Simulation summary

CaAg2F12 (P-4m2) was studied in r²SCAN and r²SCAN+rVV10 (remark: has imaginary modes), where its electronic permittivity equals 3.27, its refractive index equals 1.81, its birefringence equals 0.012, its reflectance below the gap equals 0.083, its electronic polarisability equals 23.1 Å³ per formula unit and its highest polar longitudinal frequency equals 680 cm-1.
Sr2BiGaO6 (I4/m) was studied in r2SCAN (remark: has imaginary modes), where its electronic permittivity equals 5.09, its refractive index equals 2.26, its birefringence equals 0.006, its reflectance below the gap equals 0.149, its electronic polarisability equals 17.9 Å³ per formula unit and its highest polar longitudinal frequency equals 669 cm-1.